ωB97M-V//ωB97X-D3(BJ) predicts that gaseous AlCl2(NEt2) (name: dichloro(diethylamido)aluminium) has an energy change on structural relaxation of the cation after vertical ionization of -0.51 eV.
ωB97M-V//ωB97X-D3(BJ) predicts that gaseous N2F2 (name: difluorodiazene) has an energy change on structural relaxation of the cation after vertical ionization of -1.23 eV.
ωB97M-V//ωB97X-D3(BJ) gives gaseous YCl3(NHMe2) (name: trichloro(dimethylamine)yttrium) an energy of the optimised cation (weakly bound fragments) relative to the cation at the neutral geometry of -1.50 eV.
ωB97M-V//ωB97X-D3(BJ) gives gaseous RuCl2(CO)2 (name: dicarbonyldichlororuthenium) (remark: a ground state's spin is unsure) an energy change on structural relaxation of the cation after vertical ionization of -0.30 eV.
ωB97M-V//ωB97X-D3(BJ) gives gaseous OsOF2 (name: difluorooxoosmium) an energy change on structural relaxation of the cation after vertical ionization of -0.26 eV and an E(anion, optimized) − E(anion, neutral geometry) of -0.61 eV.
ωB97M-V//ωB97X-D3(BJ) gives gaseous GeMeCl (name: chloro(methyl)germanium) an energy change on structural relaxation of the cation after vertical ionization of -0.34 eV and an E(anion, optimized) − E(anion, neutral geometry) of -0.18 eV.
ωB97M-V//ωB97X-D3(BJ) predicts that gaseous ZrCl4(C2H4) (name: tetrachloro(ethylene)zirconium) (remark: DFT may falsely share the charge between the ion's pieces) has an energy of the optimised cation (weakly bound fragments) relative to the cation at the neutral geometry of -1.04 eV.
ωB97M-V//ωB97X-D3(BJ) predicts that gaseous InClBr2 (name: dibromochloroindium) has an energy change on structural relaxation of the cation after vertical ionization of -0.74 eV and an E(anion, optimized) − E(anion, neutral geometry) of -1.25 eV.
ωB97M-V//ωB97X-D3(BJ) predicts that gaseous MoCp(allyl) (name: (allyl)(cyclopentadienyl)molybdenum) (remark: a ground state's spin is unsure) has an energy change on structural relaxation of the cation after vertical ionization of -0.53 eV and an E(anion, optimized) − E(anion, neutral geometry) of -0.15 eV.
ωB97M-V//ωB97X-D3(BJ) predicts that gaseous ZnCl(NSi2H6) (name: chloro(disilylamido)zinc) has an energy change on structural relaxation of the cation after vertical ionization of -0.48 eV.
ωB97M-V//ωB97X-D3(BJ) predicts that gaseous MoCl5(NHtBu) (name: (tert-butylamido)pentachloromolybdenum) (remark: the neutral has a lower form; the ion is at best metastable) has a positive-ion energy change on relaxing from the neutral's geometry (ion undergoes rearrangement) of -2.16 eV.
ωB97M-V//ωB97X-D3(BJ) gives gaseous Co(allyl)(CO)2 (name: (allyl)dicarbonylcobalt) an energy change on structural relaxation of the cation after vertical ionization of -0.29 eV and an E(anion, optimized) − E(anion, neutral geometry) of -0.64 eV.
ωB97M-V//ωB97X-D3(BJ) predicts that gaseous TeH(NCO) (name: hydrido(isocyanato)tellurium) has an energy change on structural relaxation of the cation after vertical ionization of -0.14 eV and an E(anion, optimized) − E(anion, neutral geometry) of -1.16 eV.
ωB97M-V//ωB97X-D3(BJ) predicts that gaseous YMe3 (name: trimethylyttrium) has an energy change on structural relaxation of the cation after vertical ionization of -0.75 eV and an E(anion, optimized) − E(anion, neutral geometry) of -0.10 eV.
ωB97M-V//ωB97X-D3(BJ) gives gaseous SbO2(OH) (name: hydroxodioxoantimony) an energy change on structural relaxation of the cation after vertical ionization of -0.47 eV and an E(anion, optimized) − E(anion, neutral geometry) of -1.37 eV.
ωB97M-V//ωB97X-D3(BJ) predicts that gaseous MoOF3 (name: trifluorooxomolybdenum) has an energy change on structural relaxation of the cation after vertical ionization of -0.74 eV and an E(anion, optimized) − E(anion, neutral geometry) of -0.85 eV.
ωB97M-V//ωB97X-D3(BJ) predicts that gaseous Zn(OAc) (name: (acetato)zinc) has an energy change on structural relaxation of the cation after vertical ionization of -0.26 eV and an anion energy at the rearranged equilibrium geometry minus that at the neutral geometry of -0.43 eV.
ωB97M-V//ωB97X-D3(BJ) gives gaseous BMe2(NEt2) (name: (diethylamino)dimethylborane) an energy change on structural relaxation of the cation after vertical ionization of -0.42 eV.
ωB97M-V//ωB97X-D3(BJ) predicts that gaseous HfCp(NMe2)2 (name: (cyclopentadienyl)bis(dimethylamido)hafnium) has an energy change on structural relaxation of the cation after vertical ionization of -0.25 eV.
ωB97M-V//ωB97X-D3(BJ) predicts that gaseous P(NMe2)3 (name: tris(dimethylamino)phosphine) has an energy change on structural relaxation of the cation after vertical ionization of -0.79 eV.
ωB97M-V//ωB97X-D3(BJ) predicts that gaseous Cu(C2H4) (name: (ethylene)copper) has an energy change on structural relaxation of the cation after vertical ionization of -0.42 eV and a change in anion energy upon optimization from the neutral structure to loosely bound fragments of -0.60 eV.
ωB97M-V//ωB97X-D3(BJ) gives gaseous LaCl2Br (name: bromodichlorolanthanum) an energy change on structural relaxation of the cation after vertical ionization of -0.94 eV and an E(anion, optimized) − E(anion, neutral geometry) of -0.11 eV.
ωB97M-V//ωB97X-D3(BJ) predicts that gaseous AuI (name: gold monoiodide) has an energy change on structural relaxation of the cation after vertical ionization of 0.00 eV and an E(anion, optimized) − E(anion, neutral geometry) of -0.15 eV.
ωB97M-V//ωB97X-D3(BJ) predicts that gaseous YI2 (name: yttrium diiodide) has an energy change on structural relaxation of the cation after vertical ionization of -0.05 eV and an E(anion, optimized) − E(anion, neutral geometry) of -0.26 eV.